r²SCAN run on intermetallic LaNi₂Ir₃ in P6/mmm finished: nearest neighbours (Ni–Ir) = 2.53 Å, nearest neighbours (La–Ni) = 3.05 Å
r²SCAN run on CuP₃O₉ in Cc finished: nearest neighbours (P–O) = 1.49 Å, nearest neighbours (Cu–O) = 1.94 Å